According to r2SCAN, the (10-10) facet of GaLaPd in P-62m (d_slab = 18.6 Å) has a vacuum work function of 2.4 eV.
According to vdW-DF2, a neutral H interstitial in CaNi8 in I4/mmm (27-atom simulation cell, with respect to the elemental phases) (remark: doubtful: it includes the strain energy of another functional's geometry) has a formation energy E_f of 0.4 eV.
At the r2SCAN level, a neutral missing Y atom (site 2 of 2) in Al2CuMgPd2Y3 in Amm2 (36-atom simulation cell) shows a mean outward relaxation of the nearest neighbours around the defect of -0.079 Å and a greatest distance moved by any host atom of 0.241 Å.
According to r2SCAN, a neutral C interstitial in Zr5N5O2 in C2/m (36-atom cell, from the pure elements) has a formation energy E_f of 2.8 eV.
According to r2SCAN, a neutral missing Ga atom in Ga2Ge2La in P-3m1 (30-atom simulation cell) has a DOS near E_F (about ±0.4 eV) of 0.278 states/eV per atom.
According to r2SCAN+D3(BJ), Te on the Se site in 2H-niobium diselenide (1 out of 16) (remark: doubtful: the cells may differ in a second way, such as a distortion that only some of them made, so their differences needn't come from the stated change) has a substitutional energy of 0.6 eV.
At the HISS level, Cr on the Mn site in manganese tungstate (MnWO4) in P-1 (1 out of 6) (remark: doubtful: the cell isn't fully relaxed) shows a DOS near E_F (about ±0.4 eV) of 0.019 states/eV per atom, a total spin magnetic moment of the cell of 1.006 μ_B and a maximum spin magnetic moment on a single atom of 4.414 μ_B.
At the PBEsol level, Be4O3S in Imma shows a theoretical energy band gap of 3.8 eV.